(100)-oriented tetragonal LaRhPdGa2 surface (P4/nmm, no. 129), 4.3 Å thin film by HSE06 → vacuum work function 2.67 eV
(0001)-oriented rhombohedral ScFe6Ge4 surface (R-3m, no. 166), 13.1 Å thin film by r2SCAN (remark: not the ground state) → surface energy γ 1.55 J/m2
tetragonal PbTiO3, Pb-site Te, 1/8 substitution by r2SCAN+rVV10 → calculated max. energy gap near EF 2.116 eV, calculated electronic gap between occupied and empty levels 0.000 eV
(001)-oriented monoclinic NbPt2Pd6 surface (C2/m, no. 12), 5.9 Å thin film by r2SCAN → average nearest-neighbour interatomic distance 2.711 Å, extent of the slab's atomic coordinates along the surface normal 3.840 Å, minimum nearest-neighbour distance 2.707 Å
PbRu2TiO6 (R3), Ga substituting for Pb, 1 in 4 by r2SCAN → ΔE_sub -1.61 eV
(110)-oriented tetragonal Ir2CoZn surface (P4mm, no. 99), 3.8 Å thin film by HSE06 → magnetic moment 0.96 Bohr magnetons per atom
orthorhombic ordered GaP0.75As0.25 (P222_1, no. 17), As-site Ge, 1/4 substitution by BEEF-vdW (remark: doubtful: it includes the strain energy of another functional's geometry) → ΔE_sub 1.31 eV
tetragonal CaSc2Pt3 (P4/mmm, no. 123), Pt-site Co (14-fold site), 1/12 substitution by r2SCAN → unit cell dimension a 3.284 Å, c 10.33 Å, mean dopant–neighbour distance over the 14 closest atoms 2.993 Å, ΔV_atom/V_atom -1.071 %
hexagonal V4AgGaC2 (P-6m2, no. 187), C-site P, 1/8 substitution by r2SCAN → D(E) averaged from about 0.4 eV below to about 0.4 eV above EF 0.638 states/eV per atom
orthorhombic Sc6CoAg2 (Amm2, no. 38), Sc-site Y (site 2 of 4), 1/18 substitution by r2SCAN (remark: doubtful: the cells may differ in a second way, such as a distortion that only some of them made, so their differences needn't come from the stated change) → D(E) averaged from about 0.4 eV below to about 0.4 eV above EF 1.234 states/eV per atom
tetragonal PdAu8 (I4/mmm, no. 139) by r2SCAN → volume 17.2 Å^3/atom
tetragonal V4Al3 (I4/mmm, no. 139) by HSE06 → calculated Eg 0.00 eV
hexagonal MoAl5 (P6_322, no. 182) by PBEsol → D(E) averaged from about 0.4 eV below to about 0.4 eV above EF 0.201 states/eV per atom
monoclinic Cd4AlZn7S12 (Cm, no. 8), dopants close together by r2SCAN → minimum Al–Al separation 3.889 Å
triclinic GeSnSiC3 (P1, no. 1) by r2SCAN → calculated Eg 0.20 eV
L12 TaRh3 by HSE12s → D(E) averaged from about 0.4 eV below to about 0.4 eV above EF 0.391 states/eV per atom